Simulation summary

| Crystal | Case | Method | Remark | Core-level Ir 4f7/2 binding energy (from the Fermi level, calibrated to one measured line) [eV] | Core-level Ir 4f7/2 binding-energy shift (relative to the substrate's own line) [eV] | Initial-state part of the Ir 4f7/2 shift (relative to the substrate's own line) [eV] | Final-state (screening) part of the Ir 4f7/2 shift (relative to the substrate's own line) [eV] |
|---|---|---|---|---|---|---|---|
| clean Ir(111) surface | surface Ir atom (bonded to 9 Ir, and to Cl of the adsorbate; level with the adsorbate-free surface's top heavy atom; one of 3 alike) beside the adsorbed product of the step AlCl3 → AlCl2* + Cl*, θ = 0.98 nm⁻² | r2SCAN ΔSCF on r2SCAN+rVV10 geometries | its lab check passed, but had no case like this; the product may have lower forms | 60.43 | -0.38 | -0.37 | -0.01 |